Computed values

formula	symmetry	system	functional	theoretical widest gap near the Fermi level [eV]	theoretical gap between filled and empty levels [eV]
La₅LuO₉	P3m1	neutral V_O (site 1 of 9), 45-site supercell	r2SCAN0	3.892	2.208
Pb₇S₃SeTe₃	Cm	-	HSE06	0.715	0.715